Calculated properties

DFT-LDA predicts that Zr₄AlGe [I422, #97] has a density of states within about 0.2 eV of the Fermi level of 0.778 states/eV per atom.
DFT-LDA predicts that Ga₂AlPSb₂ [P3m1, #156] has a density of states within about 0.2 eV of the Fermi level of 0.049 states/eV per atom.